First-principles data

Calculations on Si: the Si(001) surface with 2 F and 1 Si added, structure c6ad65 with PBEsol yield an energy relative to the initial configuration of -0.33 eV.